Computed values

| compound | symmetry | system | functional | result |
|---|---|---|---|---|
| Nb3Ni2 | I4/mmm | neutral antisite Ni on the Nb sublattice (NiNb) (14-fold site), periodic cell with 25 atoms | HSE12s | D(E) averaged from about 0.4 eV below to about 0.4 eV above EF 0.731 states/eV per atom |
| (100)-oriented MoAl surface | P4/nmm | 6.4 Å thin film | HSEsol | D(E) averaged from about 0.2 eV below to about 0.2 eV above EF 0.598 states/eV per atom |